The neutral Sb vacancy (next to 2 Al and 2 Ga) in gallium aluminum antimonide Ga₃AlSb₄ (P-4m2, no. 115) (supercell size: 32 atoms, reference: pure elements) was studied in r²SCAN+D4, where its E_f equals 3.61 eV.

Within rev-vdW-DF2, the (100) surface of Mg-La-Ga-Al compound MgLaGa₂Al (I-4m2, no. 119) (10.8 Å slab) is found to have a computed band gap of 0.00 eV.

Na at the Ba position (site 2 of 2) in 9R-BaRuO₃ (1 in every 6 substituted) was studied in r²SCAN+SOC, where its DOS within ~0.4 eV of EF equals 0.581 states/eV per atom.

CaAuBi (F-43m) was studied in GGA-PBEsol, where its DOS within ~0.2 eV of EF equals 0.124 states/eV per atom.